First-principles data

crystal	space group	case	method	result
Ge<sub>2</sub>Pt<sub>4</sub>Sr<sub>3</sub>	C2/m	-	r2SCAN+D3(BJ)	average DOS within approximately ±0.2 eV of the Fermi level 0.389 states/eV per atom
CoNi<sub>3</sub> (100)	Imm2	7.3 Å film	DFT-r2SCAN	average DOS within approximately ±0.2 eV of the Fermi level 0.981 states/eV per atom; spin polarization near E<sub>F</sub> -68.55 %; largest local spin magnetic moment μ<sub>spin</sub> 2.161 μ_B